Simulation summary

| Formula | Symmetry | Case | Theory | net magnetization [Bohr magnetons per atom] |
|---|---|---|---|---|
| NdZn2Si2 | I4/mmm | at 4 GPa | PBEsol | 0.71 |
| antiperovskite Co3MgC | Pm-3m | - | PW91 | 0.21 |